Calculated properties

[r²SCAN] Sc/a-Al₂O₃ (remark: a learned potential made the glass): electrode work function (WF) after interface cleavage = 3.189 eV, work per unit area to separate the interface without relaxation = 4.397 J m-2
[r²SCAN] crystalline TaTiC₂/a-HfSiO₄, with 7 O/nm² at the interface (remark: a learned potential made the glass): electrode work function (WF) after interface cleavage = 5.067 eV
[r²SCAN] La₃Zr/a-Al₂O₃ (remark: a learned potential made the glass): electrode work function (WF) after interface cleavage = 2.724 eV
[r²SCAN] Re₃Nb/a-HfSiO₄ (remark: a learned potential made the glass): electrode work function (WF) after interface cleavage = 3.734 eV, work per unit area to separate the interface without relaxation = 1.966 J m-2
[r²SCAN] NbSb on amorphous Al2O3 (remark: a learned potential made the glass): electrode work function (WF) after interface cleavage = 4.512 eV, work per unit area to separate the interface without relaxation = 0.354 J m-2
[r²SCAN] Fe₃Ni/a-Al₂O₃ (remark: a learned potential made the glass): electrode work function (WF) after interface cleavage = 4.180 eV, work per unit area to separate the interface without relaxation = 1.661 J m-2
[r²SCAN] CuTa/a-ZrO₂ (remark: a learned potential made the glass): electrode work function (WF) after interface cleavage = 4.126 eV, work per unit area to separate the interface without relaxation = 2.013 J m-2
[r²SCAN] Sr₃W/a-ZrO₂ (remark: a learned potential made the glass): electrode work function (WF) after interface cleavage = 2.690 eV
[r²SCAN] Ta₃Fe/a-Al₂O₃ (remark: a learned potential made the glass): electrode work function (WF) after interface cleavage = 3.965 eV, work per unit area to separate the interface without relaxation = 2.827 J m-2
[r²SCAN] crystalline WZrN₂/a-HfO₂, with 4.5 O/nm² at the interface (remark: a learned potential made the glass): electrode work function (WF) after interface cleavage = 5.388 eV
[r²SCAN] W3Cr on amorphous HfO2 (remark: a learned potential made the glass): electrode work function (WF) after interface cleavage = 4.155 eV, work per unit area to separate the interface without relaxation = 2.906 J m-2
[r²SCAN] Mo₃Zr/a-Al₂O₃ (remark: a learned potential made the glass): electrode work function (WF) after interface cleavage = 3.570 eV, work per unit area to separate the interface without relaxation = 2.663 J m-2